At the DFT (LDA) level, a (100)-oriented surface of tetragonal MgLaCu2Al (No. 119) (6.2 Å thick film) shows a WF of 3.66 eV.